Computed values

| compound | symmetry | system | theory | remark | ionization energy [eV] | experiment |
|---|---|---|---|---|---|---|
| TiMoN2O2 | C2/m | (001) surface, 12.6 Å film | DFT (PBEsol) | - | 6.43 | - |
| SiGe(100) surface | Imm2 | 5.9 Å film, hydrogen-capped | HSE06@PBE | - | 5.11 | - |
| InTaS2Se2 | Pm | sheet, 3 layers | PBE+D3(BJ) | doubtful | 5.55 | - |
| AsI3 | P-31m | 2D sheet, 3 layers | HSE06+D3(BJ) | - | 6.59 | - |
| AlBN2(010) surface | Cm | 6.7 Å film | DFT (PBE) | - | 4.97 | - |
| SnGe3Te4 | Cm | (010) surface, 4.2 Å film | DFT (PBEsol) | - | 4.40 | - |
| InGaSe2 | - | 2D sheet | PBE+D3(BJ) | - | 5.34 | - |
| stishovite (SiO2) | P42/mnm | (001) surface, 4.0 Å film | DFT (PBE) | - | 7.01 | SiO2 (amorphous): ionisation energy = 9.4 eV |
| α-HgI2 | P42/nmc | sheet, 1 layer | DFT-LDA | - | 5.94 | - |
| Cs3HBr2 | P-6m2 | (11-20) surface, 7.3 Å film | DFT (PBE) | - | 3.49 | - |
| InAlPSb(11-20) surface | R3m | 8.5 Å film | r2SCAN meta-GGA | - | 5.31 | - |
| W4SeS7 | R3m | 2D sheet, 2 layers | HSE06@PBE | doubtful | 5.53 | - |
| SrBiSbO6(11-20) surface | P312 | 5.4 Å film | PBE+D3(BJ) | - | 6.42 | - |
| molysite (FeCl3) | R-3 | sheet, 3 layers | rev-vdW-DF2 | not the ground state | 7.35 | - |
| CrSiTe3 | - | 2D sheet | WC | - | 5.05 | - |
| NaBiTe2(11-20) surface | R-3m | 6.8 Å film | AM05 | - | 4.44 | - |